Calculated properties

Formula & Symmetry & Case & Functional & Result \\
\hline
Mg6Pd5Sn & Immm & (001) surface, 13.3 Å film & r2SCAN & surface energy 1.20 J/m² \\
orthorhombic ZrCo$_{6}$Ge$_{6}$ & Immm, No. 71 & - & HSE06 & density of states within about 0.4 eV of the Fermi level 0.338 states/eV per atom \\
Ca3MgB16 & Pm & - & r2SCAN & formation energy -0.32 eV per atom \\
cubic Mg$_{3}$SiTe & Pm$\bar{3}$m, No. 221 & - & r2SCAN & theoretical band gap 0.87 eV \\